First-principles data

Ba2La2O2SeS2 (C2/m, no. 12) by TM -> formation energy referenced to the C2/m phases of Ba2La2O2S3 and Ba2La2O2Se3 19.95 meV per atom